r2SCAN50 gives monoclinic Pb2HfZr5O14 in Pm a theoretical energy band gap of 6.93 eV. Experiment gives bulk CaO (Fm-3m) a band gap of 7.0 eV. r2SCAN-L predicts that the (0001) surface of hexagonal CaO in P63/mmc (9.5 Å film) has a theoretical energy band gap of 3.25 eV. r²SCAN predicts that orthorhombic Cs2AgAuCl2F4 in Fmmm (remark: doubtful: two programs disagree under PBEsol) has a theoretical energy band gap of 0.43 eV. mBEEF gives rhombohedral SrSnF6 in R-3m a theoretical energy band gap of 5.80 eV.